{"compound": "ordered Ga0.75Al0.25P", "space_group": "P-43m", "system": "Sc-on-Al substitution (Sc_{Al}), alloy with ordered site occupancies", "method": "r²SCAN", "Bader charge of the Sc atom (defect charge 0) [e]": 1.72}
{"compound": "W2C", "space_group": "P-31m", "system": "interstitial Ir (Ir_{i}) diffusion", "method": "PBEsol on r²SCAN geometries", "remark": "not checked against measurements", "migration barrier (within the (001) plane) [eV]": 1.26, "migration barrier (in all three dimensions) [eV]": 2.55, "solution energy at the highest saddle (against bulk Ir) [eV]": 6.18}
{"compound": "excess chlorine atom in a-W2C", "system": "averaged over supercells, no ZPE correction", "method": "PBEsol on rescaled r²SCAN geometries", "remark": "not checked against measurements; the glass itself settled at a saddle, which makes this unsure; for H in metallic glasses such barriers are mostly above the measured ones; a learned potential made the glass", "activation energy of permeation (per atom, from Cl2 gas) [eV]": 5.05}
{"compound": "the gas-phase oxidative addition Pt(CH2CHCH2)2 + HBr → PtH(CH2CHCH2)2Br", "method": "CCSD(T)//ωB97X-D3(BJ)", "remark": "the same calculation in ωB97M-V missed its lab check on activation energies; its basis overbinds saddles with such heavy atoms, so the barrier is probably too low", "activation enthalpy at 298 K (from separated reactants, singlet path) [kJ/mol]": 49.5}
{"compound": "amorphous oxide of In and Zn in the atomic ratio 2:1", "system": "Zn atom (bonded to 4 O and 1 H; to 4 O without the defect; 2.06 Å from the defect) at interstitial H (charge -1; as H on metal; nearest metals Zn at 1.9 Å, In at 2.0 Å, Zn at 2.1 Å, Zn at 2.8 Å and In at 3.3 Å)", "method": "LAK on r²SCAN geometries", "remark": "such values missed their lab check; a learned potential made the glass; usually not the lowest form at this charge", "quadrupole coupling C_Q of ⁶⁷Zn [MHz]": -11.2}
{"compound": "non-crystalline In–Ga–Zn oxide with [In]:[Ga]:[Zn] = 3:2:1", "system": "In atom (bonded to 6 O; 2.81 Å from the defect) at interstitial H (charge -1; as a hydroxyl; nearest metals Ga at 2.6 Å, In at 2.7 Å, In at 2.8 Å, In at 3.0 Å and In at 3.4 Å)", "method": "r²SCAN", "remark": "not checked against measurements; a learned potential made the glass; it may ionize in a larger cell; metals trap two of the electrons, and in HSE06 such forms are almost never as stable as charge +1; without the cell's charged background, about 0.2 eV higher per unit of positive charge; with the core hole its sign may differ", "initial-state In 1s binding-energy shift (relative to its element's mean in the defect-free film) [eV]": -0.32, "initial-state In 1s binding-energy shift (relative to the same atom without the defect) [eV]": 0.07}
{"compound": "reaction Ru(C6H6)(chd)* → Ru(cyclo[CH2CHCHCHCHCH])(C6H6)* + H* on Al-terminated RuAl(100) precovered with 16.1 H per nm²", "system": "1.61 nm² cell, chd: 1,3-cyclohexadiene", "method": "harmonic transition-state theory on rev-vdW-DF2", "remark": "this method missed its lab check on clean surfaces' barriers; DFT didn't follow the whole path; may be too fast, as any rise to the separated fragments isn't counted", "log10 of the forward rate constant in s⁻¹ (200 °C)": -5.9, "log10 of the forward rate constant in s⁻¹ (300 °C)": -2.6, "log10 of the forward rate constant in s⁻¹ (400 °C)": -0.3}
{"compound": "the transition state for diffusion of O into the TiN(100) surface", "system": "the most weakly bound atom of an adsorbed layer of 5.6 O atoms/nm² (4 per cell), with the others left on the surface, between its most stable site on the surface and that up to 2.15 Å deep", "method": "rev-vdW-DF2", "height of O above the clean surface's top atoms [Å]": 0.62, "distance from O to the nearest N [Å]": 1.44, "distance from O to the nearest Ti [Å]": 1.99, "distance from O to the nearest other O of the layer [Å]": 2.91, "Bader charge of O [e]": -0.89}
{"compound": "amorphous InGaZnO4 with 6.9 OH per nm²", "system": "band of the antisymmetric Si-O stretch of O bonded to Ga and Si (mixed with the Ga-O stretch of O bonded to Ga and Si; one mode per cell) at the reacting site after the step O-H* + O-SiH3* → (O)2SiH2* + H2 (earlier: SiH3(NiPr2) binds at O-H and loses NiPr2 as HNiPr2), 1.2 nm² cell", "method": "r²SCAN+rVV10", "remark": "not checked against measurements; one small patch, and a learned potential made the glass; the product may have lower forms", "infrared intensity (per cell, field normal to the surface) [km/mol]": 0.2}
{"compound": "amorphous oxide of In and Ga in the atomic ratio 3:1", "system": "O vacancy with one H 3.2 Å away (charge 0; as H on metal; the missing O was bonded to 4 In; the metals nearest to the vacant site are In at 1.9 Å, In at 2.0 Å, In at 2.4 Å, In at 3.8 Å and In at 3.8 Å)", "method": "HSE", "remark": "not checked against measurements; a learned potential made the glass; it may ionize in a larger cell", "energy relative to the mean of the two neighbouring charge states (positive if this form is never stable) [eV]": 1.27}
{"compound": "bare (110)-oriented W", "system": "band of the C-O stretch of O bonded to C and two W (the higher in wavenumber of 2 such; one mode per cell) at the reacting site after the step Mo(CO)6 → Mo(CO)5* + CO*, 1.1 nm² per periodic cell", "method": "GGA-PBEsol", "remark": "not checked against measurements; the product may have lower forms", "infrared intensity (per cell, field normal to the surface) [km/mol]": 5.9}
{"compound": "gas-phase dissociative electron attachment e⁻ + InBr3(NCMe) → InBr2(NCMe) + Br⁻", "system": "NCMe: acetonitrile", "method": "CCSD(T)//ωB97X-D3(BJ)", "remark": "not checked against measurements", "thermochemical threshold energy at 0 K [eV]": 0.18}
{"compound": "elementary step Ta(CH3)3(NH2)Cl2(ad) → Ta(CH3)3Cl2(ad) + NH2(ad) on ε-TaN(10-11) terminated by N atoms", "method": "RPBE//rev-vdW-DF2", "remark": "this method puts whole depositions too far uphill; a bond is so stretched that an adsorbate may be little more than its pieces; a pose with a barely broken bond is lower", "reaction energy (each species adsorbed separately) [eV]": -1.79}
{"compound": "reaction HOCl + SiH2(OH)(PH2) → HCl + SiH2(OH)(OPH2) in aqueous solution", "system": "pure water as a continuum only, non-dissociated solutes at 1 mol/L", "method": "LC-ωPBE-D3(BJ)/SMD//B3LYP-D4", "remark": "checked against only a few measurements", "Gibbs energy of reaction at 25 °C [kJ/mol]": -309.0}
{"compound": "a single Cl adatom on Au(100)", "method": "RPBE", "remark": "the same calculation in r2SCAN+rVV10 missed its lab check on barriers", "hopping diffusion barrier in the easiest direction [eV]": 0.152}
{"compound": "LiF(100)", "system": "ligand transfer F* + Htfac → tfac* + HF (tfac = trifluoroacetylacetonate), which hands tfac to a top Li atom (originally bonded to 5 F), 1.18 nm² cell", "method": "ωB97M-V//r²SCAN+rVV10", "remark": "r2SCAN+rVV10 missed its lab check on barriers; a higher saddle may lie on the way; a lower path may exist; includes a rearrangement after desorption; the barrier may be largely the molecule's release from another site; the saddle may be that of another motion", "overall barrier (largest rise from any state to a later one, desorption included) [eV]": 1.96}
{"compound": "Si3N4/Al0.25Ga0.75N stack with interfaces on the polar Al0.25Ga0.75N faces", "system": "Si atom (bonded to 3 N at 1.79 to 1.86 Å and 1 Ga at 2.47 Å; 1.6 Å from the defect's centre; 0.8 Å into the amorphous Si3N4 from the interface at the N face (000-1) of Al0.25Ga0.75N) at an N vacancy (charge -1; 0.8 Å into the Al0.25Ga0.75N from the interface at the N face (000-1) of Al0.25Ga0.75N) in a stack", "method": "r²SCAN ΔSCF on HSE06 geometries", "remark": "atoms' shifts narrowly missed their lab check; one small model of the interface; the frozen core made Si's shifts 12% too large in test molecules", "core-level Si 2p binding-energy shift (relative to the same atom without the defect) [eV]": -1.11}
{"compound": "HfSiO4", "space_group": "I41/amd", "system": "Sn-on-Hf substitution (Sn_{Hf}), total spin moment of 1 μB in the +1 charge state and 0 μB in the 0 charge state", "method": "DD-r²SCAN", "mass-weighted displacement ΔQ between the charge states (+1/0) [amu^½ Å]": 3.54, "largest displacement of an atom between the charge states (+1/0) [Å]": 0.35}
{"compound": "amorphous Al2O3 surface at a coverage of 7.2 OH per nm²", "system": "reacted OH (turned into H2O (with H from the slab, on Al)), adsorbate coverage of 0.90 per nm²", "method": "r²SCAN on r²SCAN+rVV10 geometries", "remark": "one small patch, and a learned potential made the glass; the surface is metastable, as it has a lower form; other products may be lower", "shift of the vacuum level by the adsorbate (relative to the adsorbate-free surface) [eV]": -0.43}
{"compound": "Al(N(CH3)2)2* + ZrI4* → Al(N(CH3)2)2I* + ZrI3* at the Al-terminated D0_23-type ZrAl3(110) surface", "method": "rev-vdW-DF2", "remark": "this method puts whole depositions too far uphill", "reaction energy (each species adsorbed separately) [eV]": 0.16}
{"compound": "am-HfO2 with a surface F concentration of 6.7 at./nm²", "system": "Si atom (in Cl5Si2; bonded to 2 Cl and Si, and to F of the surface) of reacted Si2Cl6 (split into Cl5FSi2 (with F from the slab, on Hf) and Cl (on Hf)), adsorbate coverage of 0.84 per nm²", "method": "r²SCAN ΔSCF on r²SCAN+rVV10 geometries", "remark": "not checked against measurements; one small patch, and a learned potential made the glass; the surface is metastable, as it has a lower form; other products may be lower", "core-level Si 2p3/2 binding-energy shift (relative to Si bonded to 3 Cl and Si in gaseous Si2Cl6) [eV]": 0.19, "initial-state part of the Si 2p3/2 shift (relative to Si bonded to 3 Cl and Si in gaseous Si2Cl6) [eV]": 0.93, "final-state (screening) part of the Si 2p3/2 shift (relative to Si bonded to 3 Cl and Si in gaseous Si2Cl6) [eV]": -0.74}
{"compound": "F_i defect in amorphous In-Zn oxide, cation ratio In:Zn = 1:2", "system": "site where it relaxes to a fluoride ion in the -1 charge state, F coordinated to Zn (1.90 Å) and In (2.44 Å), Fermi level at the CBM, relative to ½F2", "method": "HISS", "remark": "a learned potential made the glass; not checked against measurements; one site in one model; includes a lasting rearrangement of the glass", "formation energy (charge -1) [eV]": -3.89}
{"compound": "MgZnO2, Pmc2₁ phase, with 12.5% of Mg replaced by In (2.6 × 10^21 cm^-3)", "system": "ordered alloy, neutral dopants in a periodic supercell, undoped r2SCAN lattice parameters, without SOC", "method": "HSE06 on r²SCAN geometries", "remark": "this method missed its lab check; the mass is rough, as the band is strongly mixed", "optical effective mass of the electrons [m_e]": 0.605, "unscreened plasma energy [eV]": 2.46}
{"compound": "ordered GeSe0.25S0.75", "space_group": "P-1", "system": "Cd-on-Ge substitution (Cd_{Ge}), ordered alloy, Wyckoff position 2i, CN = 3 (S), d_avg = 2.44 Å, Δμ = 0 relative to the pure elements", "method": "r²SCAN+rVV10 with HSE06 band edges", "remark": "not checked against measurements", "formation energy with Fermi level in mid gap [eV]": -0.45, "most stable charge with Fermi level in mid gap [e]": 0.00}